First-principles data

formula & space group & method & bulk modulus [GPa] \\
\hline
SnMnCu2 & Cmcm, #63 & MACE-MPA-0 (machine-learned potential) & 91 \\
CdMg3H2F6 & C2/m, #12 & SevenNet-0 (machine-learned potential) & 32 \\